* GeZr2O6 (C222): r2SCAN meta-GGA (remark: doubtful: it includes the strain energy of another functional's geometry) energy of formation -2.85 eV/atom
* Pb4MgS4Se (Cm): DFT (PBE) energy of formation -0.77 eV/atom
* ZrSnSe4 (Cmmm): SCAN (remark: doubtful: it includes the strain energy of another functional's geometry) energy of formation -0.77 eV/atom
* ZrCrN2 (P-6m2): DFT (PBE) (remark: not the ground state) energy of formation -1.17 eV/atom
* Si3GePd2 (F222): r2SCAN meta-GGA energy of formation 0.10 eV/atom
* GeBi2Se2Te2 (R-3m): SevenNet-l3i5 (machine-learned potential) (remark: doubtful: it relaxed to a cell whose proportions differ from the given one's by over 8%) energy of formation -0.07 eV/atom
* lead monotelluride (P63/mmc): DFT (PBE) energy of formation -0.37 eV/atom; vs experimental value: PbTe (Fm-3m): formation enthalpy = -69.45 kJ/mol (298 K)
* ordered Ba1.5Sr0.5ZrPbO6 (I4mm): r2SCAN meta-GGA (remark: doubtful: it includes the strain energy of another functional's geometry) energy of formation -2.74 eV/atom
* AlB2As3 (Fmm2): PBE+rVV10L (remark: doubtful: it includes the strain energy of another functional's geometry) energy of formation 0.45 eV/atom
* ordered Zr0.5Ti0.5Si2 (F222): PET-OMat-S (machine-learned potential) energy of formation -0.51 eV/atom
* Li2CoOF3 (C2/m): PBE+U energy of formation -2.53 eV/atom
* MgCuO2 (P21/m): DFT (PBEsol) energy of formation -1.64 eV/atom
* TaPdGe (P4/nmm): rSCAN (remark: doubtful: it includes the strain energy of another functional's geometry) energy of formation -0.20 eV/atom
* LiTlGe (P63mc): r2SCAN meta-GGA (remark: doubtful: it includes the strain energy of another functional's geometry) energy of formation -0.07 eV/atom
* A15 Nb3Ga: PW91 (remark: doubtful: it includes the strain energy of another functional's geometry) energy of formation -0.18 eV/atom
* BaMgZrTiO6 (F-43m): rSCAN (remark: doubtful: it includes the strain energy of another functional's geometry) energy of formation -3.13 eV/atom
* InGaAlP3 (Cm): DFT-LDA energy of formation -0.42 eV/atom
* YGa2Al3N6 (Cm): r2SCAN meta-GGA energy of formation -1.19 eV/atom
* Co2NiPt (I4/mmm): SevenNet-0 (machine-learned potential) energy of formation -0.06 eV/atom
* Ge3C (Cm): r2SCAN+SOC (remark: doubtful: it includes the strain energy of another functional's geometry) energy of formation 0.47 eV/atom
* PbCaSn2O6 (P4/mmm): DFT-LDA energy of formation -1.90 eV/atom
* Pb4C3Ge (P-4m2): r2SCAN meta-GGA (remark: doubtful: it includes the strain energy of another functional's geometry) energy of formation 1.20 eV/atom
* Ag2CuIn (P3m1): DFT (PBEsol) energy of formation 0.12 eV/atom
* Cs4PtNiH4 (P4/mmm): DFT (PBEsol) energy of formation -0.15 eV/atom